When Cs2RuO3 [P-62c] is calculated with r2SCAN+rVV10, the Neel temperature is 3.5 K, the mean field temperature is 4.4 K, the Curie Weiss temperature is -5.4 K and the magnon bandwidth is 1.3 meV. We ran r²SCAN on ZnRhRuTi [P4mm] and found that its colour CIELAB (L*) is 78, its colour CIELAB (a*) is 1, its colour CIELAB (b*) is -2 and its colour CIELAB (C*) is 2. When calcium nickel protactinium oxide (Ca2NiPaO6) [No. 12] is calculated with r2SCAN+U, the distance to the next valence band of its spin is 0.34 eV. When Ce$_{4}$B$_{2}$N$_{5}$ [C2/m] is calculated with r²SCAN, the states at the Fermi level per eV per atom of its element (Ce 5d) is 0.18, the states at the Fermi level per eV per atom of its element (Ce 4f) is 1.32, the states at the Fermi level per eV per atom of its element (B 2p) is 0.12 and the states at the Fermi level per eV per atom of its element (N 2p) is 0.036. When Al$_{3}$CuHf$_{2}$ [P6$_{3}$/mmc] is calculated with r²SCAN, the states at Fermi level with spin-orbit coupling is 0.52 per eV per atom and the cohesive energy with spin-orbit coupling is 4.95 eV/atom. Experiment gives NiCsF3 (2H, P63/mmc) an ordered moment of 2.25 μB (for Ni, in the basal plane, 0 K, neutron diffraction). We ran HSE06 on 6H-NiCsF$_{3}$ and found that its sizes of the largest moments within atomic spheres (Ni) is 1.77 μB. We ran r²SCAN on Ti$_{6}$CO$_{2}$N$_{3}$ [C2/m] and found that its unscreened plasma energy of free electrons is 4.16 eV, its least unscreened plasma energy over polarisations is 3.09 eV, its lowest plasmon is 12.43 eV, its plasmonic quality −ε1/ε2 at 633 nm is 1.3, its sunlight absorbed by an opaque piece is 31 % and its daylight through a 10 nm film is 46 %. When C$_{14}$H$_{12}$CdO$_{7}$ [Ima2] is calculated with r2SCAN+rVV10, the formation energy is -0.48 eV/atom. When Ga$_{3}$Mn$_{2}$Ti [Cmmm] is calculated with r²SCAN, the shear modulus is 68.0 GPa, the Young's modulus is 166 GPa, the Poisson ratio is 0.22, the density is 6.90 g/cm³, the hydrostatic bulk modulus is 100 GPa and the universal anisotropy index is 0.33. We ran r²SCAN on V2MoCr intermetallic [No. 123] and found that its quadrupole coupling size (Mo) is 0.449 MHz, its highest NQR line (Mo) is 0.135 MHz, its field gradient Vzz (Cr) is -1.01 ×10²¹ V/m², its field gradient's asymmetry (Cr) is 0.00, its quadrupole coupling size (Cr) is 3.66 MHz and its highest NQR line (Cr) is 1.83 MHz. When VFe2Pt [P4/mmm] is calculated with r²SCAN, the elastic constant (C11) is 253 GPa, the elastic constant (C12) is 145 GPa, the elastic constant (C13) is 144 GPa, the elastic constant (C33) is 264 GPa, the elastic constant (C44) is 135 GPa and the elastic constant (C66) is 141 GPa. When Ti$_{3}$Sc$_{2}$Si$_{4}$ [P2$_{1}$/c] is calculated with r²SCAN, the elastic constant (C44) is 85.0 GPa, the elastic constant (C55) is 82.1 GPa, the elastic constant (C66) is 113 GPa, the elastic constant (C15) is -0.3 GPa, the elastic constant (C25) is -4.8 GPa and the elastic constant (C35) is -11.7 GPa. We ran r2SCAN+rVV10 on SnIn$_{2}$Na$_{2}$Se$_{6}$ [C2/m] and found that its electrons per atom (filled shells, In 5s) is 1.0, its band centre from the valence band top (filled shells, In 5s) is -5.48 eV, its electrons per atom (filled shells, In 5p) is 1.6, its electrons per atom (filled shells, Sn 5s) is 1.2, its band centre from the valence band top (filled shells, Sn 5s) is -7.31 eV and its electrons per atom (filled shells, Sn 5p) is 2.0. We ran r²SCAN on CuPd$_{4}$ [I4/mmm] and found that its nearest neighbours (Pd–Cu) is 2.61 Å and its nearest neighbours (Pd–Pd) is 2.76 Å. When V2MoAl [Ama2] is calculated with r²SCAN, the nearest neighbours (V–Mo) is 2.39 Å, the nearest neighbours (V–V) is 2.42 Å and the nearest neighbours (V–Al) is 2.69 Å. We ran r2SCAN+rVV10 on C$_{6}$H$_{10}$N$_{3}$O$_{6}$PZn [P$\bar{1}$] and found that its electron mass (at 13° from [101]) is 4.8 m_e, its electron mass (at 6° from [1−10]) is 9.8 m_e and its electron mass (at 31° from [11−1]) is 27 m_e.